We ran r2SCAN on interstitial O in Os (P63/mmc) (most stable site, O next to 4 Os) and found that its energy quantum of the softest of the three localised oxygen vibrations with the host held fixed is 84 meV, its intermediate ħω of the three localized O modes in a rigid host lattice is 84 meV and its highest O vibrational frequency ħω in the rigid-lattice approximation is 102 meV.
We ran r2SCAN on O trapped at a vacancy of Ti in TiN (Fm-3m) (O next to 3 Ti and 4 N) and found that its energy quantum of the softest of the three localised oxygen vibrations with the host held fixed is 61 meV, its intermediate ħω of the three localized O modes in a rigid host lattice is 77 meV and its highest O vibrational frequency ħω in the rigid-lattice approximation is 77 meV.
We ran r2SCAN on O bound to the N vacancy in cubic hafnium nitride (Fm-3m, #225) (O next to 6 Hf) and found that its energy quantum of the softest of the three localised oxygen vibrations with the host held fixed is 43 meV, its intermediate ħω of the three localized O modes in a rigid host lattice is 43 meV and its highest O vibrational frequency ħω in the rigid-lattice approximation is 43 meV.
We ran r2SCAN on oxygen hopping between interstitial positions in hexagonal palladium silicide (P-62m, #189) (at the highest saddle for diffusion along [001], O next to 1 Si) and found that its energy quantum of the softest of the three localised oxygen vibrations with the host held fixed is 25 meV, its intermediate ħω of the three localized O modes in a rigid host lattice is 40 meV and its highest O vibrational frequency ħω in the rigid-lattice approximation is 96 meV.
We ran r2SCAN on the O(i) defect in orthorhombic rhodium silicide (Pnma, #62) (most stable site, O next to 3 Si and 1 Rh) and found that its energy quantum of the softest of the three localised oxygen vibrations with the host held fixed is 44 meV, its intermediate ħω of the three localized O modes in a rigid host lattice is 52 meV and its highest O vibrational frequency ħω in the rigid-lattice approximation is 78 meV.
We ran r2SCAN on oxygen hopping between interstitial positions in tetragonal niobium trialuminide (I4/mmm, #139) (at the highest saddle for diffusion within the (001) plane, O next to 3 Al) and found that its vibrational quantum of O for the lower of two modes orthogonal to the reaction coordinate (rigid host) is 46 meV and its energy ħω of the higher of the two O modes transverse to the diffusion path (frozen lattice) is 90 meV.
We ran r2SCAN on the O(i) defect in cubic nickel monoaluminide (Pm-3m, #221) (another low site, O next to 2 Al and 4 Ni, 1.43 Å from the nearest ideal Al site) and found that its energy quantum of the softest of the three localised oxygen vibrations with the host held fixed is 10 meV, its intermediate ħω of the three localized O modes in a rigid host lattice is 10 meV and its highest O vibrational frequency ħω in the rigid-lattice approximation is 105 meV.
We ran r2SCAN on O bound to the Al vacancy in cubic rhodium aluminide (Pm-3m, #221) (O next to 4 Al and 1 Rh, one Rh atom moved from its own site to a site of Al) and found that its energy quantum of the softest of the three localised oxygen vibrations with the host held fixed is 32 meV, its intermediate ħω of the three localized O modes in a rigid host lattice is 42 meV and its highest O vibrational frequency ħω in the rigid-lattice approximation is 56 meV.
We ran r2SCAN on the O(i) defect in cubic iridium (Fm-3m, #225) (most stable site, O next to 4 Ir) and found that its energy quantum of the softest of the three localised oxygen vibrations with the host held fixed is 84 meV, its intermediate ħω of the three localized O modes in a rigid host lattice is 84 meV and its highest O vibrational frequency ħω in the rigid-lattice approximation is 84 meV.
When O bound to the Ni vacancy in trigonal Al3Ni2 (P-3m1, #164) (O next to 4 Al) is calculated with r2SCAN, the energy quantum of the softest of the three localised oxygen vibrations with the host held fixed is 30 meV, the intermediate ħω of the three localized O modes in a rigid host lattice is 43 meV and the highest O vibrational frequency ħω in the rigid-lattice approximation is 61 meV.
We ran r2SCAN on O trapped at a vacancy of Si in TiSi (Pnma) (O next to 5 Ti) and found that its energy quantum of the softest of the three localised oxygen vibrations with the host held fixed is 33 meV, its intermediate ħω of the three localized O modes in a rigid host lattice is 36 meV and its highest O vibrational frequency ħω in the rigid-lattice approximation is 71 meV.
When O trapped at a vacancy of N in TaN (P-62m) (O next to 5 Ta) is calculated with r2SCAN, the energy quantum of the softest of the three localised oxygen vibrations with the host held fixed is 57 meV, the intermediate ħω of the three localized O modes in a rigid host lattice is 60 meV and the highest O vibrational frequency ħω in the rigid-lattice approximation is 70 meV.
We ran r2SCAN on the O(i) defect in cubic tantalum carbide (Fm-3m, #225) (most stable site, O next to 1 C) and found that its energy quantum of the softest of the three localised oxygen vibrations with the host held fixed is 70 meV, its intermediate ħω of the three localized O modes in a rigid host lattice is 70 meV and its highest O vibrational frequency ħω in the rigid-lattice approximation is 99 meV.
When oxygen hopping between interstitial positions in orthorhombic titanium disilicide (Fddd, #70) (with a the shortest axis and c the longest, at the highest saddle for diffusion within the (010) plane, O next to 2 Si and 1 Ti) is calculated with r2SCAN, the vibrational quantum of O for the lower of two modes orthogonal to the reaction coordinate (rigid host) is 33 meV and the energy ħω of the higher of the two O modes transverse to the diffusion path (frozen lattice) is 88 meV.
When O migration by the interstitial mechanism in Ta (Im-3m) (at the highest saddle for diffusion in three dimensions, O next to 4 Ta) is calculated with r2SCAN, the vibrational quantum of O for the lower of two modes orthogonal to the reaction coordinate (rigid host) is 64 meV and the energy ħω of the higher of the two O modes transverse to the diffusion path (frozen lattice) is 64 meV.
We ran RPBE on oxygen hopping between interstitial positions in cubic nickel (Fm-3m, #225) (ferromagnetic, at the highest saddle for diffusion in three dimensions, O next to 4 Ni) and found that its vibrational quantum of O for the lower of two modes orthogonal to the reaction coordinate (rigid host) is 69 meV and its energy ħω of the higher of the two O modes transverse to the diffusion path (frozen lattice) is 70 meV.